DFT results

crystal, symmetry, system, method, remark, substitution energy E_sub [eV]
tilasite (MgCaAsO4F), -, "Na incorporated on the Ca sublattice, 1 out of 4", r2SCAN meta-GGA, -, 5.8
chalcopyrite AgAlSe2, I-42d, "Ti substituting for Al, 1 in 10", HSE06 hybrid DFT, doubtful: it includes the strain energy of another functional's geometry, -0.2
ilmenite TiNiO3, "R-3, rhombohedral", "Mg incorporated on the Ni sublattice, 1 out of 8", r2SCAN meta-GGA, not the ground state, -3.9
Ag3Al, C2/c, "Pd substituting for Ag (next to 8 Ag and 4 Al), 1 in 24", MACE-MPA-0 (machine-learned potential), -, -0.9
VNb2Hf2C5, "R3m, rhombohedral", "Ti incorporated on the vanadium sublattice, 1 out of 4", HSE06 hybrid DFT, -, -1.2
Ga4AgSr2Ge3, "C222, orthorhombic", "In incorporated on the Ga sublattice (site 2 of 3), 1 out of 12", DFT (PBEsol), -, 0.4
W3TaS2Se6, "Pmm2, orthorhombic", "Te incorporated on the Se sublattice (site 1 of 3), 1 out of 12", r2SCAN+rVV10, -, 0.9
Cu2CdSnS2Se2, Fmm2, "Pb substituting for Sn, 1 in 4", r2SCAN+rVV10, -, 0.7
Sc4AsSbBi2, P2/m, "Sn substituting for Bi (site 1 of 2), 1 in 8", r2SCAN+D3(BJ)-ATM, doubtful: it includes the strain energy of another functional's geometry, 0.8
SnTi2, "P6_3/mmc, hexagonal", "Pb incorporated on the Ti sublattice (11-fold site), 1 out of 24", DFT-LDA, doubtful: it includes the strain energy of another functional's geometry, 2.7
FeSi-type AlPd, -, "Zn incorporated on the Pd sublattice, 1 out of 16", DFT-LDA, doubtful: it includes the strain energy of another functional's geometry, 1.4
CuBa2O3, "Immm, orthorhombic", "S incorporated on the O sublattice (next to 2 Cu), 1 out of 15", r2SCAN meta-GGA, -, 2.3
AlPt2MgBa, "I-4m2, tetragonal", "Pd incorporated on the Pt sublattice, 1 out of 10", HSE06 hybrid DFT, doubtful: it includes the strain energy of another functional's geometry, 0.5
Ru2B3, "P6_3/mmc, hexagonal", "S incorporated on the B sublattice (6-fold site), 1 out of 24", DFT (PBEsol), -, 2.2
MgAl2Se4, -, "Ge substituting for Al in a sheet, 1 in 8", mBEEF, doubtful: it includes the strain energy of another functional's geometry, 2.6
BiSbOS2, "Cmme, orthorhombic", "N incorporated on the S sublattice (4-fold site), 1 out of 12", HSE06+D3(BJ), doubtful: it includes the strain energy of another functional's geometry, 3.6